Simulation summary

[r2SCAN] non-crystalline InGaZnO₄, O atom (bonded to 1 Ga and 2 Zn; to 1 In, 1 Ga and 2 Zn without the defect; 2.96 Å from the defect) at an O vacancy holding one H (charge -1; as H on metal; the missing O was bonded to 1 Ga and 2 Zn; nearest metals Ga at 1.7 Å, Zn at 1.9 Å, Zn at 2.1 Å, Ga at 3.2 Å and Ga at 3.6 Å) (remark: not checked against measurements; a learned potential made the glass; it may ionize in a larger cell; metals trap two of the electrons, and in HSE06 such forms are almost never as stable as charge +1; without the cell's charged background, about 0.2 eV higher per unit of positive charge; with the core hole its sign may differ): O 1s XPS binding energy shift (initial-state approximation) referenced to the mean of all O sites in the defect-free film = -0.07 eV, defect-induced initial-state shift in the O 1s binding energy of the same atom = -0.13 eV